At the DFT-r2SCAN level, a-Cu<sub>44</sub>Zr<sub>29</sub>Ni<sub>16</sub>B<sub>11</sub> (remark: a learned potential made the glass) shows a Kubo-Greenwood resistivity at 300 K of 181 μΩ cm.